First-principles data

formula, space group, system, functional, remark, result
LuTaAs2, P63/mmc, -, PBEsol, -, N(E) within ~0.2 eV of E_F 0.076 states/eV per atom; VRH shear modulus G 70.26 GPa; E_Hill 177.9 GPa; second-order elastic constant C11 200.6 GPa; second-order elastic constant C12 89.37 GPa; second-order elastic constant C13 90.53 GPa
Y4CuZn, P4/mmm, -, r2SCAN, -, N(E) within ~0.2 eV of E_F 1.156 states/eV per atom
Ti2N2Se, P-3m1, on the lattice of Zr2N2Se, WC, -, N(E) within ~0.2 eV of E_F 0.259 states/eV per atom
TiAs2, P6422, -, v2-sregTM, doubtful, N(E) within ~0.2 eV of E_F 0.497 states/eV per atom
dicobalt carbide (Co2C), Pnnm, "(001) biaxial strain, ε = -0.75%", WC, -, N(E) within ~0.2 eV of E_F 0.929 states/eV per atom
Y3PtAl3Sn2, P-62m, same cell size and shape as Y3CoAl3Sn2, optB88-vdW, -, N(E) within ~0.2 eV of E_F 0.520 states/eV per atom
ZrTiAs2, P6_3mc, -, r2SCAN, -, N(E) within ~0.2 eV of E_F 0.398 states/eV per atom
PtIn4, Pm-3m, -, PBEsol, -, N(E) within ~0.2 eV of E_F 0.537 states/eV per atom
Ti2ZnN MAX phase, -, "(0001) biaxial strain, ε = +2%", PBEsol, -, N(E) within ~0.2 eV of E_F 0.467 states/eV per atom; strain energy 10.59 meV per atom; mean in-plane stress σ_∥ (positive = tensile) 6.734 GPa
Mn5SSe3Te, R3m, on the lattice of Zn5SSe3Te, r2SCAN+rVV10, -, N(E) within ~0.2 eV of E_F 0.228 states/eV per atom; electron spin polarization in an energy window around E_F -57.95 %; max. atomic spin moment m_s 4.446 Bohr magnetons
In2Al, P4/mmm, -, AM05, -, N(E) within ~0.2 eV of E_F 0.438 states/eV per atom
LaCuTe, P4/nmm, -, PBEsol, -, N(E) within ~0.2 eV of E_F 0.157 states/eV per atom
HfNi5, Cmmm, -, HSEsol, -, N(E) within ~0.2 eV of E_F 0.391 states/eV per atom
TaNb3CN, Cm, -, r2SCAN+SOC, -, N(E) within ~0.2 eV of E_F 0.576 states/eV per atom
C15b Laves phase CaMgNi4, -, -, PBEsol, -, N(E) within ~0.2 eV of E_F 1.069 states/eV per atom
Ni2PdGe, P4/mmm, -, N12, -, N(E) within ~0.2 eV of E_F 0.489 states/eV per atom; mean carrier speed at the Fermi energy 1.599 10⁵ m/s
Y3Au2Ga, P4/mmm, -, PBEsol, -, N(E) within ~0.2 eV of E_F 0.584 states/eV per atom; VRH shear modulus G 35.56 GPa; E_Hill 93.83 GPa; second-order elastic constant C11 122.8 GPa; second-order elastic constant C12 65.81 GPa; second-order elastic constant C13 69.34 GPa
Ti3NbCu2, P4/mmm, -, WC, -, N(E) within ~0.2 eV of E_F 1.476 states/eV per atom
AgCu4Al3, P3m1, -, AM05, -, N(E) within ~0.2 eV of E_F 0.309 states/eV per atom
ZrTaC, R3m, same cell size and shape as TiTaC, HSE06, -, N(E) within ~0.2 eV of E_F 0.479 states/eV per atom; mean carrier speed at the Fermi energy 5.288 10⁵ m/s
La5YIn2N2, I4/mmm, -, r2SCAN+SOC, -, N(E) within ~0.2 eV of E_F 0.459 states/eV per atom
Ba2SnGe, Amm2, "(001) biaxial strain, ε = +0.75%", r2SCAN, -, N(E) within ~0.2 eV of E_F 0.296 states/eV per atom; mean carrier speed at the Fermi energy 3.119 10⁵ m/s; strain energy 0.749 meV per atom; mean in-plane stress σ_∥ (positive = tensile) 0.488 GPa
Ti2GaN, R3m, -, r2SCAN, -, N(E) within ~0.2 eV of E_F 0.446 states/eV per atom; mean carrier speed at the Fermi energy 3.591 10⁵ m/s
Mo4N3, R-3m, -, r2SCAN, -, N(E) within ~0.2 eV of E_F 0.577 states/eV per atom